a (110)-oriented tetragonal ordered RbCl0.5Br0.5 surface (P4/mmm) (14.5 Å film) was studied in DFT (PBEsol), where its calculated minimum direct band gap equals 4.023 eV.

a (11-20)-oriented trigonal ordered Cd0.5Zn0.5Te surface (P3m1) (8.8 Å film) was studied in HSE06@PBE, where its calculated minimum direct band gap equals 2.495 eV.

a (11-20)-oriented rhombohedral ordered In0.4Ga0.6P0.2As0.8 surface (R3m) (6.1 Å film) was studied in DFT (r2SCAN), where its calculated minimum direct band gap equals 0.924 eV.

Within HSE06@PBE, a (001)-oriented B1 cesium chloride surface (13.8 Å film) is found to have a calculated minimum direct band gap of 5.967 eV. Measurements on bulk CsCl (CsCl type, Pm-3m) find a band gap of 8.3 eV (mostly low-temperature values).

Within DFT (r2SCAN), a (100)-oriented orthorhombic ordered CdSe0.5Te0.5 surface (Pmn21) (8.9 Å film) is found to have a calculated minimum direct band gap of 1.981 eV.

a (001)-oriented monoclinic bismuth disulfide surface (C2/m) (22.0 Å film) was studied in WC, where its calculated minimum direct band gap equals 1.275 eV.

a (11-20)-oriented rhombohedral PbSnSSe surface (R3m) (8.4 Å film) was studied in DFT (PBE), where its calculated minimum direct band gap equals 1.050 eV.

Within PBE+D3(BJ), a (10-10)-oriented trigonal MgZn5O6 surface (P31m) (14.8 Å film) is found to have a calculated minimum direct band gap of 1.351 eV.

Within HSE06@PBE, a (100)-oriented orthorhombic Al2GaPAs2 surface (Imm2) (7.9 Å film) is found to have a calculated minimum direct band gap of 2.320 eV.

a (110)-oriented orthorhombic ordered Cd0.5Hg0.5Te surface (Pmc21) (4.0 Å film) was studied in DFT (r2SCAN), where its calculated minimum direct band gap equals 1.593 eV.

Within HSE06@PBE, a (110) film of CdTe (about 12 Å thick) is found to have a calculated minimum direct band gap of 1.867 eV.

Ge2SeTe (Cm) was studied in hybrid DFT (HSE06), where its calculated minimum direct band gap equals 1.008 eV.